Calculated properties

formula, space group, functional, density of states within about 0.2 eV of the Fermi level [states/eV per atom], mean Fermi velocity [10⁵ m/s], energy relative to the P42/m structure [meV/atom]
palladium(II) selenide, "P6_3mc, hexagonal", DFT-PBE, 0.922, 3.959, 225.5